Calculated properties

| crystal | space group | case | theory | result |
|---|---|---|---|---|
| CuAl2 | I4/mcm | randomly placed Ni atoms on Cu sites, 6.2 per 100 lattice sites, or 19% of the Cu sites | DFT (PBEsol) | minimum interatomic distance r_min for Ni-Ni pairs 2.43 Å; minimum Ni–Cu nearest-neighbor distance 2.39 Å; minimum Ni–Al nearest-neighbor distance 2.46 Å; minimum interatomic distance r_min for Cu-Cu pairs 2.37 Å; minimum Cu–Al nearest-neighbor distance 2.50 Å; minimum interatomic distance r_min for Al-Al pairs 2.69 Å |
| cubic wolfram | Im3̄m | randomly placed Ni atoms on W sites, 3.0 per 100 lattice sites | DFT (PBEsol) | minimum interatomic distance r_min for Ni-Ni pairs 2.71 Å; minimum Ni–W nearest-neighbor distance 2.66 Å; minimum interatomic distance r_min for W-W pairs 2.66 Å |